First-principles data

Crystal	Symmetry	System	Theory	Remark	Result	expt.
NaZnAs	P4/nmm, No. 129	(001)-plane biaxial strain: +2.25%	SevenNet-l3i5 (machine-learned potential)	-	lowest zone-center optical phonon frequency (negative if imaginary) 79.95 cm-1	-
GeSnO4	Cmmm	-3% uniaxial strain along [010]	rigid-ion Morse (force field)	-	lowest zone-center optical phonon frequency (negative if imaginary) 182.3 cm-1	-
half-Heusler TiNiSi	-	(110)-plane biaxial strain: -2.4%	PET-MAD-S 1.6 (machine-learned potential)	-	lowest zone-center optical phonon frequency (negative if imaginary) 320.9 cm-1	-
Al₄Te₂SeS	P3m1, No. 156	(0001)-plane biaxial strain: -1.6%	PBE+D3(BJ)	-	lowest zone-center optical phonon frequency (negative if imaginary) 22.63 cm-1	-
Bi2SeTe2	-	sheet	CHGNet 0.3.0 (machine-learned potential)	-	lowest zone-center optical phonon frequency (negative if imaginary) 10.73 cm-1	-
LaPb₂TaO₆	Pmm2, No. 25	-	PET-OMat-S (machine-learned potential)	-	lowest zone-center optical phonon frequency (negative if imaginary) -116.9 cm-1	-
CsYMg8	C2/m	-	PET-OMat-S (machine-learned potential)	-	lowest zone-center optical phonon frequency (negative if imaginary) 47.21 cm-1	-
TaSnS₄	Cmmm, No. 65	-	MACE-MPA-0 (machine-learned potential)	doubtful: it relaxed to a cell whose proportions differ from the given one's by over 8%	lowest zone-center optical phonon frequency (negative if imaginary) -52.83 cm-1	-
KAlF₄	I-4m2, No. 119	-	PET-MAD-S 1.6 (machine-learned potential)	-	lowest zone-center optical phonon frequency (negative if imaginary) -51.88 cm-1	-
Ga₂AlAs₃	P3m1, No. 156	+2% strain along the [11-20] axis, no transverse cell relaxation	PBEsol	-	lowest zone-center optical phonon frequency (negative if imaginary) 54.08 cm-1	-
Pb₂TiTaO₆	P4/mmm, No. 123	-	MACE-MPA-0 (machine-learned potential)	-	lowest zone-center optical phonon frequency (negative if imaginary) -36.29 cm-1	-
Hg₂Zn₂S₃Se	P3m1, No. 156	-	r2SCAN	-	lowest zone-center optical phonon frequency (negative if imaginary) 22.98 cm-1	-
hexagonal Gd2O3	P-3m1	-4.5% uniaxial strain along [1-100]	SevenNet-0 (machine-learned potential)	-	lowest zone-center optical phonon frequency (negative if imaginary) 91.80 cm-1	-
Ti₃Nb₃C₄	P3m1, No. 156	-	MACE-MPA-0 (machine-learned potential)	-	lowest zone-center optical phonon frequency (negative if imaginary) -76.20 cm-1	-
alpha-quartz SiO₂	-	(0001)-plane biaxial strain: +2%	PET-OMAD-S+D3(BJ) (machine-learned potential)	-	lowest zone-center optical phonon frequency (negative if imaginary) 122.4 cm-1	-
CrMoN₂	Pmm2, No. 25	-	MACE-MPA-0 (machine-learned potential)	-	lowest zone-center optical phonon frequency (negative if imaginary) 169.7 cm-1	-
ordered AlAs₀.₅Sb₀.₅	R3m, No. 160	ε_[0001] = -1.5%, uniaxial	MACE-MPA-0 (machine-learned potential)	-	lowest zone-center optical phonon frequency (negative if imaginary) 58.72 cm-1	-
Sc₂Ga₂SiO₈	C2/m, No. 12	-	SevenNet-0 (machine-learned potential)	-	lowest zone-center optical phonon frequency (negative if imaginary) 81.38 cm-1	-
ZnAl	R-3m, No. 166	(0001) in-plane biaxial strain of +3%, no out-of-plane cell relaxation	PBE	-	lowest zone-center optical phonon frequency (negative if imaginary) 109.4 cm-1	-
SnSi₂Ge₃	Imm2, No. 44	(001)-plane biaxial strain: -2.4%	GFN1-xTB (tight binding)	-	lowest zone-center optical phonon frequency (negative if imaginary) 46.42 cm-1	-
AgTaS₃	R3c, No. 161	-	PBEsol	-	lowest zone-center optical phonon frequency (negative if imaginary) 51.66 cm-1	-
half-Heusler TiNiSn	-	-	SCAN	-	lowest zone-center optical phonon frequency (negative if imaginary) 230.0 cm-1	-
LiCl	P6₃mc, No. 186	under +1.5% shear between [0001] and [11-20]	PBEsol	-	lowest zone-center optical phonon frequency (negative if imaginary) 72.56 cm-1; average high-frequency dielectric constant 2.540; orientationally averaged refractive index in the long-wavelength limit 1.594	unstrained LiCl (Fm-3m): electronic permittivity 2.76 (square of refractive index, labelled sodium D line); unstrained LiCl (NaCl type, Fm-3m): refractive index 1.662 (at 589 nm, 291 K)
LaYAl₂O₆	R32, No. 155	-	SevenNet-0 (machine-learned potential)	-	lowest zone-center optical phonon frequency (negative if imaginary) -91.42 cm-1	-